{"compound": "a-Al0.55Hf0.45O0.757N0.645", "method": "r²SCAN with HSE06's shift", "remark": "a learned potential made the glass", "calculated optical band gap (Tauc) [eV]": 3.620, "n (λ = 633 nm)": 2.169}
{"compound": "amorphous 86HfO2–14ZrO2 (mol%)", "method": "r²SCAN with HSE06's shift", "remark": "a learned potential made the glass", "calculated optical band gap (Tauc) [eV]": 5.323, "n (λ = 633 nm)": 2.116}
{"compound": "amorphous 69.5Al2O3–30.5HfO2 (mol%)", "method": "r²SCAN with HSE06's shift", "remark": "a learned potential made the glass", "calculated optical band gap (Tauc) [eV]": 5.844, "n (λ = 633 nm)": 1.762}
{"compound": "a-As30Ge30Te28Se12", "method": "r²SCAN with HSE06's shift", "remark": "a learned potential made the glass; this method failed a lab check: Tauc gap, between like materials", "calculated optical band gap (Tauc) [eV]": 0.676}
{"compound": "amorphous Al62Ca38 oxide", "method": "r²SCAN with HSE06's shift", "remark": "a learned potential made the glass", "calculated optical band gap (Tauc) [eV]": 5.355, "n (λ = 633 nm)": 1.692}
{"compound": "a-Si0.71Sr0.29O0.651N0.706", "method": "r²SCAN with HSE06's shift", "remark": "a learned potential made the glass", "calculated optical band gap (Tauc) [eV]": 4.730, "n (λ = 633 nm)": 1.801}
{"compound": "amorphous 61.5HfO2–24TiO2–10.4ZrO2–4.2Al2O3 (mol%)", "method": "r²SCAN with HSE06's shift", "remark": "a learned potential made the glass", "calculated optical band gap (Tauc) [eV]": 4.322, "n (λ = 633 nm)": 2.160}
{"compound": "a-Sb46Te54", "method": "r²SCAN with HSE06's shift", "remark": "a learned potential made the glass; this method failed a lab check: Tauc gap, between like materials", "calculated optical band gap (Tauc) [eV]": 0.558}